{"formula": "Ge migration along the Σ5 (310)[001] symmetric tilt grain boundary in fcc Rh", "xc": "PBEsol", "remark": "the same calculation in r2SCAN missed its lab check", "segregation energy from its most stable site in bulk Rh (negative if bound) [eV]": -0.67}